Simulation summary

When AlO (space group Imm2, No. 44) (cell parameters taken from GaO) is calculated with HSE06, the calculated band gap is 3.35 eV.
When K2TaBr6 (space group Fm-3m) (+1.5% biaxial strain in the (001) plane) is calculated with MS2, the calculated band gap is 0.00 eV.
When PdMn₂Ti₃ (space group P4/mmm, No. 123) is calculated with WC, the calculated band gap is 0.00 eV.
We ran HISS+SOC on Bi2O2Se (space group I4/mmm) and found that its calculated band gap is 1.16 eV.
We ran MS2 on Al₃Cu₃PtCo (space group P4mm, No. 99) and found that its calculated band gap is 0.00 eV.
When Zn₃PbS₂Se₂ (space group Pmm2, No. 25) is calculated with rev-vdW-DF2, the calculated band gap is 0.90 eV.
When Cd2Hg2ZnSe5 (space group I-4m2) (+2% uniaxial strain along [001]) is calculated with HSE06, the calculated band gap is 0.74 eV.
When ZnTe (space group Pnma) (at 2 GPa) is calculated with PBE0, the calculated band gap is 2.46 eV. Measurements on ZnTe (cubic, F-43m) at ambient pressure find a band gap of 2.26 eV (300 K).
When WNbTi₂C₃ (space group Cm, No. 8) ((001) plane strained biaxially by +1.2%) is calculated with PBEsol, the calculated band gap is 0.00 eV.
When PbSnMo₆ (space group Pm3̄, No. 200) is calculated with MGGAC, the calculated band gap is 0.00 eV.
When HgZn4S2Te3 (space group R3m) is calculated with PBE0, the calculated band gap is 0.93 eV.
We ran HSE06 on Cu₃SrBa₂As₃ (space group R32, No. 155) (uniaxially strained by +0.5% along [112̄0]) (remark: doubtful) and found that its calculated band gap is 0.37 eV.
We ran AM05 on RhPbNaH₆ (space group F4̄3m, No. 216) and found that its calculated band gap is 1.68 eV.
We ran HSE06+D3 on SnSe₂ (space group R3̄m, No. 166) (remark: doubtful: two programs disagree under rev-vdW-DF2) and found that its calculated band gap is 1.18 eV. In the lab, SnSe2 (P-3m1) shows a band gap of 1.02 eV.
When Ge₃Sn₂SeTe₄ (space group Imm2, No. 44) (biaxially strained by +3% in the (001) plane, cell otherwise fixed) is calculated with HSE06, the calculated band gap is 0.45 eV.
We ran PBEsol+DMFT on Ni₇Si (space group Fm3̄m, No. 225) (+2.4% strain along the [111] axis, no transverse cell relaxation) and found that its calculated band gap is 0.00 eV.
We ran PBEsol+U+D4 on Zn₂SeS (space group P4̄m2, No. 115) and found that its calculated band gap is 1.75 eV.
When HgAg₂SiSeTe₃ (space group Cm, No. 8) (ordered, space group Cm, 67% unlike pairs) is calculated with WC, the calculated band gap is 0.22 eV.
When Ba3ZrTi2O9 (space group Amm2) (at 12 GPa) is calculated with GW (G₀W₀@r2SCAN), the calculated band gap is 3.73 eV.
When HgZn2Te3 (space group Imm2) is calculated with r2SCAN, the calculated band gap is 0.87 eV.
We ran LC-ωPBE on C₁₈H₁₂Cl₄ (space group P1̄, No. 2) and found that its calculated band gap is 6.49 eV.
We ran PBEsol on Ga₂Y₆N (space group Fm3̄m, No. 225) and found that its calculated band gap is 0.00 eV.
We ran PBEsol on NbLuO₄ (space group I4₁/amd, No. 141) and found that its calculated band gap is 3.98 eV.
When ZnSnSSe (space group P3m1, No. 156) (biaxially strained by +3% in the (0001) plane, cell otherwise fixed) is calculated with HSE06, the calculated band gap is 1.35 eV.
We ran M06 on CdAgNaSeS (space group P3m1, No. 156) (uniaxially strained by +1.5% along [11̄00]) and found that its calculated band gap is 1.47 eV.
When NiTa₂TiSi₄ (space group Pmm2, No. 25) (external pressure of 3 GPa) is calculated with r2SCAN (remark: doubtful: it relaxed to a cell whose proportions differ from the given one's by over 8%), the calculated band gap is 0.00 eV.
We ran rVV10 on C₆ClI₂N₃O₆ (space group C2, No. 5) and found that its calculated band gap is 1.74 eV.
We ran PBEsol on Cu₄La₂P₃ (space group I4̄m2, No. 119) (cell parameters taken from La₂Pd₄P₃) and found that its calculated band gap is 0.00 eV.
We ran HSE06 on ZnCdPb₂Se₄ (space group P3m1, No. 156) and found that its calculated band gap is 1.54 eV.
When BiZnPd₅ (space group P4/mmm, No. 123) ((001) plane strained biaxially by +3%) is calculated with r2SCAN, the calculated band gap is 0.00 eV.
We ran LDA on Ag₂AuSe₂ (space group C2/m, No. 12) (cell parameters taken from AuAg₂S₂) and found that its calculated band gap is 0.00 eV.
We ran LAK on delta-TaN (space group Fm3̄m, No. 225) and found that its calculated band gap is 0.00 eV. When it is measured, the band gap is 0 eV (NaCl type, a metal, no gap).